{"formula": "AsCuMn", "sg": "P4/nmm", "case": "(100) slab, slab thickness = 3.5 Å", "xc": "PBEsol", "remark": "not the ground state", "density of electronic states g(E) within roughly 0.2 eV on either side of the Fermi level [states/eV per atom]": 0.717, "spin polarisation of the electronic states near the Fermi level [%]": -11.03, "largest single-site spin moment (m_max) [Bohr magnetons]": 2.987}